DFT results

| compound | system | theory | remark | ¹⁷O QCC (C_Q) [MHz] |
|---|---|---|---|---|
| non-crystalline InGaZnO₄ | O atom (bonded to 2 In and 2 Zn; 3.12 Å from the defect) at interstitial H (charge +1; as a hydroxyl; nearest metals Zn at 2.3 Å, Ga at 2.5 Å, Zn at 2.6 Å, Ga at 2.7 Å and Zn at 3.4 Å) | HSE06 on r²SCAN geometries | such values missed their lab check; a learned potential made the glass | 1.46 |